Formula & Symmetry & Functional & Remark & Result \\
\hline
CaCuV$_2$O$_7$ & P2/c & r²SCAN & - & distance between the nearest vanadium and oxygen atoms 1.63 Å; distance between the nearest copper and oxygen atoms 1.91 Å; distance between the nearest calcium and oxygen atoms 2.28 Å \\
Ag$_6$Si$_2$O$_7$ & P2/c & r²SCAN & - & average Bader charge of Ag 0.61 e; average Bader charge of Si 3.30 e; average Bader charge of O -1.47 e \\
Sr2Pt4Al5 & Fmmm & r²SCAN & - & density of states at the Fermi level with spin-orbit coupling 0.36 per eV per atom \\
Pd$_6$Pt$_5$Cu & Cmmm & r²SCAN & - & average interband dielectric loss factor ε″ over the 800–2500 nm band 66 \\
Mg2GeI6 & P-31m & r2SCAN+rVV10 & - & distance between the nearest magnesium and iodine atoms 2.93 Å; distance between the nearest germanium and iodine atoms 2.99 Å \\
C$_{15}$H$_{18}$ClNO & P2$_1$ & r2SCAN+rVV10 & - & valence-band separation E$_{v1}$ − E$_{v2}$ 0.00 eV \\
NiIrS$_4$ & P2$_1$/c & r²SCAN & - & shear modulus G 85.3 GPa; Young's modulus (Y) 207 GPa; Poisson's ratio 0.22; volumetric mass density 6.79 g/cm^3; incompressibility K 121 GPa; universal anisotropic index 0.26 \\
SrMg$_3$In$_9$ & C2/m & r²SCAN & - & strontium 4d density of states at the Fermi energy per eV per strontium atom 0.33; indium 5s density of states at the Fermi energy per eV per indium atom 0.13; indium 5p density of states at the Fermi energy per eV per indium atom 0.33 \\
Li2PtIn & F-43m & r²SCAN & - & optical dielectric constant (real part, 633 nm) -13; imaginary relative permittivity (2nk) at 633 nm 5.8 \\
HoPSe$_2$S$_2$ & P-1 & r2SCAN+rVV10 & 4f levels left out & E$_{hull}$ 0.0 meV/atom; volumetric mass density 4.70 g/cm^3 \\
TiNiGe & Pnma & r²SCAN & - & per-atom electron population of the occupied Ti(3d) states 2.9; titanium 3d band centre (filled states only, Fermi level at zero) -1.99 eV; per-atom electron population of the occupied Ni(3d) states 8.9; nickel 3d band centre (filled states only, Fermi level at zero) -2.36 eV; per-atom electron population of the occupied Ge(4s) states 1.4; germanium 4s band centre (filled states only, Fermi level at zero) -9.65 eV \\
BaAl$_2$ & P6/mmm & r²SCAN & - & absolute value of the nuclear quadrupole coupling constant of aluminum 6.58 MHz; highest ν$_{NQR}$(Al) 1.97 MHz \\
LiTl$_3$Th$_2$Te$_6$ & C2/m & r2SCAN+rVV10 & - & theoretical SOC-corrected minimum direct gap 1.46 eV \\
C$_{11}$H$_8$BrNO$_3$ & P-1 & r2SCAN+rVV10 & - & elastic modulus c$_{24}$ -8.4 GPa; elastic modulus c$_{25}$ -2.7 GPa; elastic modulus c$_{26}$ 5.4 GPa; elastic modulus c$_{34}$ 1.7 GPa; elastic modulus c$_{35}$ -3.5 GPa; elastic modulus c$_{36}$ -0.1 GPa \\
TlMgUCl$_6$ & P-31c & r2SCAN+U shifted to the HSE06 gap & - & static index of refraction (electronic only) 1.77; ε$_∞$ 3.13; n at 589 nm 1.82; zero-frequency electronic birefringence Δn(0) 0.020; birefringence Δn at 589 nm 0.024; V$_d$ 18 \\
Ni$_2$SiP & Pbca & r²SCAN & - & bulk modulus B 174 GPa \\
YFe$_2$B$_2$C & I4/mmm & r²SCAN & - & intraband plasma frequency 2.83 eV; square root of the mean-square Fermi velocity 3.12 ×10⁵ m/s; ρ·λ 20.6 ×10⁻¹⁶ Ω m²; min. plasma freq. 1.55 eV; largest principal value of ω$_p$ 3.28 eV; product of resistivity and electron mean free path along the most favourable axis 15.3 ×10⁻¹⁶ Ω m² \\
Rb6H4Se & Cmcm & r2SCAN+rVV10 & - & mean atoms-in-molecules (AIM) basin volume for Rb 32.0 Å³; mean atoms-in-molecules (AIM) basin volume for H 21.3 Å³; mean atoms-in-molecules (AIM) basin volume for Se 50.2 Å³ \\
Ag$_2$MgMnO$_4$ & P2/m & r2SCAN+U & - & B/G 2.99; longitudinal wave speed c$_L$ 5.73 km s⁻¹; transverse speed of sound 2.75 km s⁻¹; average acoustic velocity 3.10 km s⁻¹; T$_{Debye}$ 404 K; theoretical minimum κ$_L$ 1.2 W/(m·K) \\
AgPb$_2$PuO$_6$ & R3 & r²SCAN & - & E$_{hull}$ 83 meV/atom; cohesive energy 4.47 eV per atom; volumetric mass density 9.31 g/cm^3; DFT+SOC formation energy -1.586 eV per atom \\
Sc$_2$Au$_4$Al$_3$ & Cmce & r²SCAN & - & average Bader charge of Sc 1.65 e; average Bader charge of Au -2.14 e; average Bader charge of Al 1.75 e \\
Na$_2$SrZnSb$_2$ & Pmc2$_1$ & r2SCAN + spin-orbit coupling & - & spin-orbit split-off energy 0.59 eV; VB spin splitting 0.00 meV; k-linear spin-splitting coefficient of the valence band 0.08 eV Å; conduction-band spin splitting 0.00 meV; coefficient α of the linear-in-k spin splitting in the conduction band 0.29 eV Å \\
MoCrAl$_2$B$_2$ & Amm2 & r²SCAN & - & intensity reflection coefficient at 450 nm 47 %; intensity reflection coefficient at 550 nm 49 %; intensity reflection coefficient at 633 nm 50 %; intensity reflection coefficient at 650 nm 50 % \\
Ta$_5$Mo$_4$Ir & P4/mmm & r²SCAN & - & optical dielectric constant (real part, 633 nm) -4.0; imaginary relative permittivity (2nk) at 633 nm 25 \\